Crystal & Symmetry & Case & Functional & Remark & Result & experiment \\
\hline
NbMn2CuO6 & R3, #146 & - & HSE06 hybrid DFT & - & theoretical density 5.444 g/cm3; average nearest-neighbor distance 1.919 Å; lattice constant a 5.092 Å; c lattice constant 14.76 Å; average distance from the Cu site to its 6 nearest neighbors 2.419 Å & - \\
C10H6Se2 & P-1, #2 & - & HSE06+D3 & - & lattice constant a 5.730 Å; b 7.945 Å; c lattice constant 10.00 Å; theoretical density 2.145 g/cm3; average nearest-neighbor distance 1.237 Å; d_min(Se–first shell) 1.869 Å & - \\
CrLaO3 & Imma, #74 & - & HSE06 hybrid DFT & - & computed lowest direct bandgap 4.494 eV; maximum local spin moment 2.539 μB & CrLaO3 (Pnma): band gap = 3.21 eV (powder); CrLaO3 (perovskite, Pnma): ordered moment = 2.8 μB (for Cr) \\
BaBF5 & Pmn2_1, #31 & biaxial ε_∥ = +0.5%, (001) plane & DFT (PBEsol) & - & volume per atom 13.6 Å³ per atom & - \\
C8H6I4 & P-1, #2 & at 4.5 GPa & HSE06+D3(BJ) & - & computed electronic band gap 2.83 eV & - \\
Hf2CAs & P6_3/mmc, #194 & biaxial ε_∥ = +1%, (0001) plane & r2SCAN meta-GGA & - & N(E) within ~0.2 eV of E_F 0.410 states/eV per atom; strain energy 3.243 meV per atom; average in-plane normal stress (+ tensile, − compressive) 3.168 GPa & - \\
Li2MgSnSe4 & I-4 & - & MACE-MPA-0 (machine-learned potential) & - & volume per atom 26.5 Å³ per atom & - \\
LaAuZnBi2 & P3m1 & - & PET-OMat-S (machine-learned potential) & - & elastic stiffness c44 14.53 GPa; ν_H 0.319; polycrystalline longitudinal sound velocity 2.679 km s⁻¹; shear sound speed (polycrystalline) 1.381 km s⁻¹; Debye temperature Θ_D from the average sound velocity 147.0 K & - \\
Co2Fe2Mn3 & R3m, #160 & biaxial ε_∥ = -0.5%, (0001) plane & SevenNet-0 (machine-learned potential) & - & strain energy 0.799 meV per atom; average in-plane normal stress (+ tensile, − compressive) -2.414 GPa & - \\
L10 PdNi & - & - & PET-OMat-S (machine-learned potential) & - & Voigt–Reuss–Hill shear modulus 65.74 GPa; VRH-averaged elastic modulus E 175.3 GPa; elastic stiffness c11 267.1 GPa; elastic stiffness c12 106.7 GPa; elastic stiffness c13 154.4 GPa; elastic stiffness c33 211.2 GPa & - \\
AuKS2O8 & P-1, #2 & - & MACE-MPA-0 (machine-learned potential) & - & lowest ω_opt(Γ) (< 0 if imaginary) 54.21 1/cm & - \\
NbHfPb2O6 & P4/mmm, #123 & P4/mmm ordered phase, 67% dissimilar pairs & DFT (PBEsol) & - & volume per atom 13.6 Å³ per atom & - \\
W2NbO6 & P4_2/mnm, #136 & - & r2SCAN meta-GGA & - & N(E) within ~0.4 eV of E_F 0.423 states/eV per atom & - \\
C32H34N2O2S2 & P-1, #2 & at 1.5 GPa & DFT-LDA & - & computed lowest direct bandgap 0.898 eV & - \\
HgPb5Se6 & C2/m, #12 & - & HSE06 hybrid DFT & - & volume per atom 28.5 Å³ per atom & - \\
Cu2SrGeSe4 & P3_221, #154 & - & r2SCAN meta-GGA & doubtful: two programs disagree under PBEsol & absorption index k at 589 nm 1.213 & - \\